We ran the study of doping limits (r2SCAN, against HSE06's band edges) on Ag3SbS4 (Pmn21) and found that its n-type pinning energy below the CBM is -0.06 eV and its p-type pinning energy relative to the VBM is 0.04 eV.
We ran the study of doping limits (r2SCAN, against HSE06's band edges) on BLiO3Zn (Cc) and found that its n-type pinning energy below the CBM is 1.52 eV and its p-type pinning energy relative to the VBM is 1.80 eV.
When dizinc titanate (I-42d) is calculated with the study of doping limits (r2SCAN, against HSE06's band edges), the n-type pinning energy below the CBM is 0.22 eV and the p-type pinning energy relative to the VBM is 1.57 eV.
When Cd2MgSe4Zn (I-4) is calculated with the study of doping limits (r2SCAN, against HSE06's band edges), the n-type pinning energy below the CBM is -0.555 eV and the p-type pinning energy relative to the VBM is 0.02 eV.
We ran the study of doping limits (r2SCAN, against HSE06's band edges) on InS3Sm (Pmc2_1) and found that its n-type pinning energy below the CBM is -0.021 eV and its p-type pinning energy relative to the VBM is 0.13 eV.
When Li2O7SrTa2 (Cmcm) is calculated with the study of doping limits (r2SCAN, against HSE06's band edges), the n-type pinning energy below the CBM is -0.80 eV and the p-type pinning energy relative to the VBM is 1.80 eV.
When Al2C3N6 (R-3c) is calculated with the study of doping limits (r2SCAN+rVV10, against HSE06's band edges), the n-type pinning energy below the CBM is 0.47 eV and the p-type pinning energy relative to the VBM is 1.01 eV.
We ran the study of doping limits (r2SCAN, against HSE06's band edges) on SSeZn2 (P-4m2) and found that its n-type pinning energy below the CBM is -0.06 eV, its p-type pinning energy relative to the VBM is -0.43 eV and its lower of the two doping limits, each measured into the gap from its band edge is -0.43 eV.
When HgSe3Zn2 (Cc) is calculated with the study of doping limits (r2SCAN+rVV10, against HSE06's band edges), the n-type pinning energy below the CBM is -0.10 eV, the p-type pinning energy relative to the VBM is -0.30 eV and the lower of the two doping limits, each measured into the gap from its band edge is -0.30 eV.
We ran the study of doping limits (r2SCAN+rVV10, against HSE06's band edges) on Cu2I3Rb (Cmcm) and found that its n-type pinning energy below the CBM is 2.46 eV.
When CdZnSe2 (P-4m2) is calculated with the study of doping limits (r2SCAN+rVV10, against HSE06's band edges), the n-type pinning energy below the CBM is -0.47 eV and the p-type pinning energy relative to the VBM is -0.30 eV.
We ran the study of doping limits (r2SCAN, against HSE06's band edges) on Ag2MgSiTe4 (I-42m) and found that its n-type pinning energy below the CBM is 0.89 eV, its p-type pinning energy relative to the VBM is 0.04 eV and its lower of the two doping limits, each measured into the gap from its band edge is 0.04 eV.
When palladium(II) sulfate (C2/c) is calculated with the study of doping limits (r2SCAN, against HSE06's band edges), the n-type pinning energy below the CBM is 0.49 eV, the p-type pinning energy relative to the VBM is -0.29 eV and the lower of the two doping limits, each measured into the gap from its band edge is -0.29 eV.
We ran the study of doping limits (r2SCAN+rVV10, against HSE06's band edges) on Ba4TiAs4 (P-43n) and found that its n-type pinning energy below the CBM is -0.04 eV and its p-type pinning energy relative to the VBM is -0.02 eV.
We ran the study of doping limits (r2SCAN, against HSE06's band edges) on O6Sc2W (P4_2/mnm) and found that its n-type pinning energy below the CBM is 0.404 eV and its p-type pinning energy relative to the VBM is 1.68 eV.
When Cd2PSb3Sn2 (C2) is calculated with the study of doping limits (r2SCAN+rVV10, against HSE06's band edges), the n-type pinning energy below the CBM is -0.36 eV and the p-type pinning energy relative to the VBM is -0.14 eV.
When AgIn3Sb2Te2 (P-4m2) is calculated with the study of doping limits (r2SCAN, against HSE06's band edges), the n-type pinning energy below the CBM is -0.48 eV, the p-type pinning energy relative to the VBM is 0.20 eV and the lower of the two doping limits, each measured into the gap from its band edge is -0.48 eV.
We ran the study of doping limits (r2SCAN, against HSE06's band edges) on InS6Sm3 (Cmc2_1) and found that its n-type pinning energy below the CBM is 0.355 eV and its p-type pinning energy relative to the VBM is 0.31 eV.
When In2P4SnZn (I-42m) is calculated with the study of doping limits (r2SCAN, against HSE06's band edges), the n-type pinning energy below the CBM is 0.19 eV and the p-type pinning energy relative to the VBM is 0.38 eV.
When Cu2CdSnSeS3 (Cm) is calculated with the study of doping limits (r2SCAN, against HSE06's band edges), the n-type pinning energy below the CBM is 0.15 eV and the p-type pinning energy relative to the VBM is 0.24 eV.
We ran the study of doping limits (r2SCAN, against HSE06's band edges) on In2MgN4Si (I-42m) and found that its n-type pinning energy below the CBM is -0.64 eV, its p-type pinning energy relative to the VBM is 1.31 eV and its larger of the doping-limit offsets EC − E_lim(n) and E_lim(p) − EV is 1.31 eV.
We ran the study of doping limits (r2SCAN, against HSE06's band edges) on CuLa3S7Si (P6_3) and found that its n-type pinning energy below the CBM is 0.37 eV, its p-type pinning energy relative to the VBM is -0.01 eV and its larger of the doping-limit offsets EC − E_lim(n) and E_lim(p) − EV is 0.37 eV.
When chalcopyrite MgP2Sn is calculated with the study of doping limits (r2SCAN, against HSE06's band edges), the n-type pinning energy below the CBM is 0.177 eV and the p-type pinning energy relative to the VBM is 0.65 eV.
When O6ScY3 (Ia-3) is calculated with the study of doping limits (r2SCAN, against HSE06's band edges), the n-type pinning energy below the CBM is -0.11 eV and the p-type pinning energy relative to the VBM is 0.71 eV.